Simulation summary

At the PBEsol level, a (110)-oriented film of YScCu (~12 Å thick, indexed on the ordered crystal's axes, outermost Cu replaced by Pd) shows a nearest-neighbor distance averaged over all atoms of 2.732 Å, an out-of-plane distance between the outermost atoms of 9.564 Å and a substituent–host nearest-neighbor distance in the film of 2.628 Å.